First-principles data

Q: What does DFT-HSE06 give for Sr2AlRuO6 (space group Fm-3m)?
A: The computed energy band gap is 1.87 eV.

Task: estimate the DFT-r2SCAN result for MgHfP2 (space group R-3m).
Answer: average QTAIM charge of Mg 1.68 e, average QTAIM charge of Hf 1.98 e and average QTAIM charge of P -1.83 e

Task: estimate the DFT-r2SCAN result for Na3Pd3In2 (space group P-62m).
Answer: dNN(Pd–In) 2.80 Å and nearest-neighbour Na–Na distance 2.96 Å

Task: estimate the DFT-r2SCAN result for Ca2Pd3Ga4Al (space group P-4m2).
Answer: ωp 5.24 eV, root mean square (RMS) electron velocity on the Fermi surface 6.70 ×10⁵ m/s, ρ·λ 12.3 ×10⁻¹⁶ Ω m², plasma frequency along the direction where it is lowest 3.31 eV, largest intraband plasma frequency 5.98 eV and electrical resistivity times electron mean free path (ρ·λ) for transport along the best axis 9.48 ×10⁻¹⁶ Ω m²

Q: What does DFT-r2SCAN give for Ca2IrSi2 (space group P4/mbm)?
A: The nearest-neighbour Si–Si distance is 2.44 Å, the dNN(Ir–Si) is 2.52 Å and the dNN(Ca–Si) is 2.88 Å.

Task: estimate the DFT-r2SCAN result for LaEu2Pt3Pb3 (space group Amm2).
Answer: ΔHf -0.90 eV per atom

Q: What does DFT-r2SCAN give for Sr2CuF6 (space group Cmce)?
A: The magnetic moment per atom is 0.11 μB/atom.

Q: What does DFT-r2SCAN give for Y3RhAu2In3 (space group P-62m)?
A: The electric field gradient (EFG) Vzz at yttrium nuclei is -2.07 ×10²¹ V/m², the EFG asymmetry parameter η at the Y site is 0.30, the electric field gradient (EFG) Vzz at rhodium nuclei is 6.20 ×10²¹ V/m², the EFG asymmetry parameter η at the Rh site is 0.00, the electric field gradient (EFG) Vzz at indium nuclei is 1.71 ×10²¹ V/m² and the EFG asymmetry parameter η at the In site is 0.24.